[PBEsol] InGaSSe, Cd substituting for In in a sheet, 1 in 9: length of lattice vector a = 3.813 Å, distance between the outermost atomic planes = 5.021 Å, mean distance between the dopant and its 4 nearest neighbours = 2.527 Å, relative change in area per atom = 1.111 %
[PBE] Sc2AlGaN4 (P4/mmm): length of lattice vector a = 3.091 Å, unit-cell edge length c = 8.804 Å
[PBE] CdMg5 (C2/m): length of lattice vector a = 5.484 Å, b = 9.509 Å, unit-cell edge length c = 10.26 Å, ρ = 2.904 g/cm3, mean nearest-neighbour (NN) spacing = 3.113 Å, β angle of the conventional unit cell = 90.55 degrees
[PBEsol] N2WZr (P-6m2): length of lattice vector a = 3.642 Å, unit-cell edge length c = 4.376 Å
[rev-vdW-DF2] ClFeO (Pmmn): length of lattice vector a = 3.256 Å, b = 3.726 Å, unit-cell edge length c = 7.766 Å, ρ = 3.782 g/cm3, mean nearest-neighbour (NN) spacing = 2.046 Å, mean interlayer distance = 7.766 Å [observed: a = 3.79 Å (on the paper's own axes), density = 3.606 g/cm³ (single crystal, X-ray density)]
[PBE] C5GeSi4 (I-4m2), Sb_{Ge}, 1 in 5: length of lattice vector a = 3.145 Å, unit-cell edge length c = 22.26 Å, mean distance between the dopant and its 4 nearest neighbours = 2.083 Å, per-atom volume change ΔV/V0 = 1.008 %
[r²SCAN+D3(BJ)] BrPPt (P3m1), O_{P}, 1 in 9: length of lattice vector a = 3.487 Å, unit-cell edge length c = 6.042 Å, mean distance between the dopant and its 3 nearest neighbours = 2.171 Å, per-atom volume change ΔV/V0 = -2.817 %
[PBEsol] SnSi3Ge4 (C2): length of lattice vector a = 8.040 Å, b = 22.60 Å, unit-cell edge length c = 5.681 Å
[PBEsol] BrCdI, S_{Br} in a sheet, under -0.8% of biaxial strain in its plane, 1 in 12: length of lattice vector a = 4.073 Å, distance between the outermost atomic planes = 3.398 Å, mean distance between the dopant and its 3 nearest neighbours = 2.494 Å, relative change in area per atom = 0.000 %
[PBE] Al3BSb2As2 (Pmm2), Si substituting for B, 1 in 4: length of lattice vector a = 4.072 Å, b = 4.139 Å, unit-cell edge length c = 11.67 Å, mean distance between the dopant and its 4 nearest neighbours = 2.605 Å, per-atom volume change ΔV/V0 = 2.422 %
[PBEsol] CdMg3O6Zn2 (P1): length of lattice vector a = 3.310 Å, b = 5.254 Å, unit-cell edge length c = 8.797 Å
[PBE] GaInPt (F-43m), Sn_{Ga}, 1 in 8: length of lattice vector a = 6.300 Å, mean distance between the dopant and its 4 nearest neighbours = 2.761 Å, per-atom volume change ΔV/V0 = 1.498 %
[r²SCAN+rVV10] Sb2Sn2Te5 (R3m), Mg_{Sb} (site 1 of 2), 12.5% Mg: length of lattice vector a = 4.312 Å, unit-cell edge length c = 54.81 Å, mean distance between the dopant and its 6 nearest neighbours = 2.986 Å, per-atom volume change ΔV/V0 = -1.305 %
[PBE+D3(BJ)] S7TeV2W2 (P3m1): length of lattice vector a = 3.192 Å, unit-cell edge length c = 24.01 Å
[PBEsol] Hf2N5Ti3 (C2/m): length of lattice vector a = 10.16 Å, b = 3.074 Å, unit-cell edge length c = 7.523 Å
[PBE+D3(BJ)] CuS3Sc2Se (P-6m2): length of lattice vector a = 3.749 Å, unit-cell edge length c = 12.00 Å
[r2SCAN] CSi3Sn2 (P3m1): length of lattice vector a = 3.877 Å, unit-cell edge length c = 9.647 Å
[PBE+D3(BJ)] orthorhombic O5V2 (Pmmn), Sn_{V}, 12.5% Sn: length of lattice vector a = 3.565 Å, b = 12.15 Å, unit-cell edge length c = 4.155 Å, mean distance between the dopant and its 5 nearest neighbours = 2.047 Å, per-atom volume change ΔV/V0 = -0.568 %
[PBE] CdCu2Zr (Fm-3m), Pd_{Cu}, 1 in 16: length of lattice vector a = 6.420 Å, mean distance between the dopant and its 8 nearest neighbours = 2.811 Å, per-atom volume change ΔV/V0 = 0.714 %
[LDA] SZn (R3m), As_{S} (site 1 of 3), 1 in 12: length of lattice vector a = 3.732 Å, unit-cell edge length c = 27.89 Å, mean distance between the dopant and its 4 nearest neighbours = 2.358 Å, per-atom volume change ΔV/V0 = 1.113 %
[PBE+D3(BJ)] PTe2TiZr (R3m): length of lattice vector a = 3.691 Å, unit-cell edge length c = 28.15 Å, ρ = 6.378 g/cm3, mean nearest-neighbour (NN) spacing = 2.639 Å, mean interlayer distance = 9.384 Å
[PBEsol] NbS2Se2W, 2D sheet: length of lattice vector a = 3.295 Å, b = 5.716 Å, mean nearest-neighbour (NN) spacing = 2.452 Å, distance between the outermost atomic planes = 3.247 Å, mean interatomic distance between selenium and its 3 nearest neighbouring atoms = 2.557 Å
[PBEsol] wurtzite AlN (P63mc), Ge substituting for N, under +2.4% of biaxial strain in the (0001) plane, 1 in 24: length of lattice vector a = 3.189 Å, unit-cell edge length c = 4.996 Å, mean distance between the dopant and its 4 nearest neighbours = 2.287 Å, per-atom volume change ΔV/V0 = 1.840 %
[PBE] Ge3Si7 (Cm): length of lattice vector a = 6.786 Å, b = 19.60 Å, unit-cell edge length c = 3.919 Å